Computed values

Formula & Case & Theory & Remark & Trap energy ET − EV for the -1/-2 transition, with EV of 4H-SiC [eV] & -1/-2 ionization level below the CBM of 4H-SiC [eV] & (-1/-2) charge transition level above the VBM of amorphous SiO₂ [eV] & EC − Et (-1/-2, a-SiO₂) [eV] \\
\hline
C substituting for Si close to the interface of SiO₂ with the polar 4H-SiC surfaces & 5.2 Å into the amorphous SiO2 from interface 2, the C face, (000-1), of 4H-SiC against SiO2, at a site bonded to 4 O & DFT-HSE06 & one site in one model; a metastable level; not converged with the cell's size; this method missed its lab check & 2.54 & 0.59 & 4.70 & 2.77 \\